crystal & system & functional & remark & result \\
\hline
Al2O3 on (0001) GaN & model's 3 N atoms bonded to three Ga and one H in the GaN in a stack & PBEsol on HSE06 geometries & atoms' shifts narrowly missed their lab check; one small model of the interface; the glass has partly ordered & mean initial-state ΔBE(N 1s) relative to the GaN interior average 0.27 eV; min. initial-state N 1s CLS (vs. GaN interior average) 0.17 eV; highest initial-state N 1s binding-energy shift ΔEB, measured from the mean peak position inside the GaN 0.37 eV \\
TiN(001)/m-HfO2(010)/TiN(001) (+7.5 O/nm²) & model's 4 N atoms bonded to four Ti in the electrode in a stack & PBEsol on r2SCAN geometries & atoms' shifts narrowly missed their lab check; one small model of the interface & initial-state ⟨ΔEB⟩ of N 1s referenced to the mean line inside the electrode -0.98 eV; lowest initial-state N 1s chemical shift referenced to the mean peak position inside the electrode -1.07 eV; highest N 1s binding energy shift without final-state screening, with zero at the mean line in the electrode interior -0.89 eV \\
Al2SiO5 on (0001) GaN & model's 3 N atoms bonded to three Ga and one H in the GaN in a stack & PBEsol on HSE06 geometries & atoms' shifts narrowly missed their lab check; one small model of the interface & mean initial-state ΔBE(N 1s) relative to the GaN interior average 0.17 eV; min. initial-state N 1s CLS (vs. GaN interior average) -0.01 eV; highest initial-state N 1s binding-energy shift ΔEB, measured from the mean peak position inside the GaN 0.27 eV \\
Al0.25Ga0.75N with Si3N4 films on its polar faces & model's 4 N atoms bonded to three Ga and one Si in the Al0.25Ga0.75N in a stack & PBEsol on HSE06 geometries & atoms' shifts narrowly missed their lab check; one small model of the interface & mean initial-state ΔBE(N 1s) relative to the Al0.25Ga0.75N interior average 0.60 eV; min. initial-state N 1s CLS (vs. Al0.25Ga0.75N interior average) 0.36 eV; highest initial-state N 1s binding-energy shift ΔEB, measured from the mean peak position inside the Al0.25Ga0.75N 0.86 eV \\
Al0.25Ga0.75N with SiO2 films on its polar faces & model's 4 N atoms bonded to two Ga, one Al and one Si in the Al0.25Ga0.75N in a stack & PBEsol on HSE06 geometries & atoms' shifts narrowly missed their lab check; one small model of the interface & mean initial-state ΔBE(N 1s) relative to the Al0.25Ga0.75N interior average 0.13 eV; min. initial-state N 1s CLS (vs. Al0.25Ga0.75N interior average) -0.18 eV; highest initial-state N 1s binding-energy shift ΔEB, measured from the mean peak position inside the Al0.25Ga0.75N 0.44 eV \\
TaN(001)–amorphous Al2O3–TaN(001) junction & model's 10 N atoms bonded to five Ta and one Al in the electrode in a stack & PBEsol on r2SCAN geometries & atoms' shifts narrowly missed their lab check; one small model of the interface; the stack has a lower, rebuilt form & initial-state ⟨ΔEB⟩ of N 1s referenced to the mean line inside the electrode -0.24 eV; lowest initial-state N 1s chemical shift referenced to the mean peak position inside the electrode -0.57 eV; highest N 1s binding energy shift without final-state screening, with zero at the mean line in the electrode interior 0.07 eV \\
monoclinic HfO2(001) between TaN(001) electrodes & model's 21 N atoms bonded to five Ta in the electrode in a stack & PBEsol on r2SCAN geometries & atoms' shifts narrowly missed their lab check; one small model of the interface; the stack has a lower, rebuilt form & initial-state ⟨ΔEB⟩ of N 1s referenced to the mean line inside the electrode -0.20 eV; lowest initial-state N 1s chemical shift referenced to the mean peak position inside the electrode -0.57 eV; highest N 1s binding energy shift without final-state screening, with zero at the mean line in the electrode interior 0.45 eV \\
Si3N4 on GaN(1-100) & model's 2 N atoms bonded to three Ga and one H in the GaN in a stack & PBEsol on HSE06 geometries & atoms' shifts narrowly missed their lab check; one small model of the interface & mean initial-state ΔBE(N 1s) relative to the GaN interior average -0.02 eV; min. initial-state N 1s CLS (vs. GaN interior average) -0.07 eV; highest initial-state N 1s binding-energy shift ΔEB, measured from the mean peak position inside the GaN 0.03 eV \\